Compound, Space group, Case, Theory, Remark, Highest-frequency Γ mode without LO–TO splitting [cm-1]
Ga4Al3PAs6, #160, +3% uniaxial strain parallel to [0001], DFT-HSE06, without LO-TO splitting, 404